Calculated properties

MgCdVO4 (Cm) by r2SCAN+D3(BJ) -> largest local magnetic moment (spin contribution) 0.849 μ_B
Ag2In4Ni2Bi3Sb (C2, No. 5) by r2SCAN -> formation energy per atom 0.1 eV/atom
GaAl4PAs4 (Imm2, No. 44) by r2SCAN -> hole conductivity effective mass (directional harmonic mean) 0.262 m0
NbPdGa (I4mm, No. 107) by r2SCAN -> atomic volume 16 Å^3/atom
Sn2GeSiO6 (R3, No. 146) by rVV10 -> formation energy per atom -1.9 eV/atom
Sc2Se (P63mc, No. 186) by r2SCAN -> D_calc 4.121 g/cm³, mean nearest-neighbor separation 2.688 Å, a-axis length 3.637 Å, c 11.88 Å, ⟨d_NN⟩ (Se site, 6-fold coordination) 2.689 Å
TiPdRhGa (I-4m2) by r2SCAN -> atomic volume 14 Å^3/atom
Nb3Ru (Fm-3m) by MACE-MPA-0 (machine-learned potential) (remark: without LO-TO splitting) -> highest Γ-point phonon frequency 230 cm^-1